## monoclinic ZrO₂ in P2₁/c, germanium atom occupying a zirconium lattice site neighboring a tantalum atom occupying a zirconium lattice site, charge 0, spin 1/2, about C1 symmetry
r²SCAN on HSE06 geometries results
remark: this charge is never the stable one
sum of Ge atomic spin populations: 0.47 electrons
sum of O atomic spin populations: 0.46 electrons
sum of Ta atomic spin populations: 0.01 electrons
sum of Zr atomic spin populations: 0.05 electrons

## zinc-blende SiGe in F-43m, Nb on Si's site, an ordered alloy, charge -1, spin 1, about Td symmetry
r²SCAN on HSE06 geometries results
sum of Ge atomic spin populations: 0.23 electrons
sum of Nb atomic spin populations: 1.51 electrons
sum of Si atomic spin populations: 0.26 electrons